Simulation summary

Q: What does r²SCAN give for GaZr6N4 (space group Cmcm)?
A: The mean atomic volume is 14.3 Å3/atom.

Q: What does r²SCAN+rVV10 give for Rb7Ce3GdMnS12 (space group C2)?
A: The mean atomic volume is 28.2 Å3/atom.